Computed values

Al7NP6 in R3m was studied in HSE06, where its computed band gap equals 1.5 eV.
Within HSE12s, RuCoCuAl in P4mm, no. 99 (under +2.25% shear between [001] and [110]) (remark: doubtful: the run may have ended in a false, metastable or unconverged electronic or spin state) is found to have a density of states within about 0.2 eV of the Fermi level of 0.285 states/eV per atom, a spin polarisation near the Fermi level of -29.52 % and a largest spin moment on one atom of 1.867 μB.
Within GGA-PBEsol, ordered Ge0.5Sn0.5S0.25Te0.625Se0.125 in P2/m, no. 10 (biaxially strained by +1.5% in the (001) plane) is found to have an energy relative to the unstrained cell of 2.787 meV/atom and a mean in-plane stress, positive in tension of 1.196 GPa.
Ti12HfIn3 in Imm2 (at 3 GPa) was studied in r²SCAN, where its longest distance from Hf to its first shell of neighbours equals 2.954 Å and its change in volume equals -2.491 %.
ordered In0.2Al0.8P0.8Sb0.2 in R3m, no. 160 (biaxially strained by +2% in the (0001) plane) was studied in r²SCAN, where its hole mass (harmonic mean over directions) equals 0.291 m_e, its energy relative to the unstrained cell equals 9.249 meV/atom and its mean in-plane stress, positive in tension equals 3.127 GPa.
KAlO2 in Pbca (+1.6% biaxial strain in the (001) plane) was studied in LDA, where its energy relative to the unstrained cell equals 2.256 meV/atom and its mean in-plane stress, positive in tension equals 1.666 GPa.
Within HSE06, Lu2Cu2SrPbS6 in Amm2, no. 38 (+1.5% axial strain in the [100] direction) is found to have a volume of 21 Å³ per atom.
Li2AgAuSb4 in P1, no. 1 was studied in HSE06, where its computed band gap equals 0.0 eV.
Within PET-OMat-S (machine-learned potential), Ti2Mo8AlNi in P-1, no. 2 is found to have a volume of 15 Å³ per atom.
Within r²SCAN, InAlO3 in R3c, no. 161 (biaxially strained by -3% in the (10-10) plane) is found to have a static dielectric constant of 13.
ordered In0.5Ga0.5P0.75As0.25 in Pm, no. 6 was studied in r²SCAN, where its formation energy equals -0.4 eV per atom.
PbCd2SeTe2 in P3m1 was studied in r2SCAN+SOC, where its formation energy equals -0.5 eV per atom.
Rb2PbSe2O8 in R-3m, no. 166 was studied in HSE06, where its computed band gap equals 5.2 eV.
InAl4N2As3 in R3m, no. 160 was studied in PET-OMat-S (machine-learned potential), where its elastic constant C44 equals 30.89 GPa, its Poisson's ratio (Hill average) equals 0.351, its Vickers hardness (empirical estimate) equals 3.961 GPa, its longitudinal speed of sound in a polycrystal equals 5.229 km/s, its transverse speed of sound in a polycrystal equals 2.503 km/s and its elastic Debye temperature equals 314.8 K.
Ba2ScBiSn2O9 in Cmmm, no. 65 was studied in OFR2 (remark: doubtful: it includes the strain energy of another functional's geometry), where its formation energy equals -2.3 eV per atom.
Within MACE-MPA-0 (machine-learned potential), CuIn2SbSe2 in I-4m2 (on the lattice of CuIn2AsSe2) is found to have a bulk modulus of 65 GPa.
Within r²SCAN, Ba2UAg2S5 in C2/m is found to have a net magnetic moment of 0.2 μB per atom.
CCl3F3Ge in C2/m (on the lattice of CCl3F3Si) was studied in r2SCAN+rVV10+SOC, where its computed smallest direct gap equals 5.161 eV.
Cu2Ge in Fm-3m, no. 225 was studied in HSE06, where its volume equals 15 Å³ per atom.
C18H4F4N4Te4 in P-1 was studied in MS1, where its computed band gap equals 1.3 eV.
CsLaTe2 in P63/mmc, no. 194 was studied in MACE-MPA-0 (machine-learned potential), where its formation energy equals -1.5 eV per atom.
Within N12, AgZn5 in Cmmm, no. 65 (biaxially strained by +2.4% in the (001) plane) is found to have a density of states within about 0.2 eV of the Fermi level of 0.285 states/eV per atom.
Lu2S2Te in P-3m1, no. 164 was studied in HSE06, where its volume equals 25 Å³ per atom.
ordered Al0.25Ga0.75SBr in Cm, no. 8 was studied in LDA, where its formation energy equals -1.0 eV per atom.
Li2PbMnCl6 in P-1 (spins 120° spiral) was studied in PBEsol+U, where its net magnetic moment equals 0.0 μB per atom.
SnNb3Se6Te2 in P3m1, no. 156 (at a pressure of 4.5 GPa) was studied in r2SCAN+rVV10, where its computed band gap equals 0.0 eV.
ordered Hf0.5Zr0.5Cr2 in P-3m1, no. 164 was studied in HSE06, where its density of states within about 0.4 eV of the Fermi level equals 0.546 states/eV per atom.
Within GGA-PBEsol, Rb2NiBrCl2I in Amm2, no. 38 (keeping the Rb2PdBrCl2I lattice) (remark: doubtful) is found to have a mean electron effective mass of 0.99 electron masses.
Within SevenNet-0 (machine-learned potential), Zr3Pd in Pm-3n is found to have a lowest optical phonon at the zone centre (negative if imaginary) of 36.82 cm⁻¹.
CoPd3Au2Sn8 in Pm, no. 6 was studied in r²SCAN, where its volume equals 21 Å³ per atom.
γ′-Ni3Al in Pm-3m, no. 221 (+1.6% strain along the [111] axis, no transverse cell relaxation) was studied in GGA-PBEsol, where its net magnetic moment equals 0.2 μB per atom. Measurements on unstrained Ni3Al (L12, Pm-3m) find a saturation moment per atom of 0.0575 μB.
Within GGA-PBEsol, HgSnBi2 in Fm-3m is found to have a density of states within about 0.2 eV of the Fermi level of 0.643 states/eV per atom and a mean Fermi velocity of 8.363 10⁵ m/s.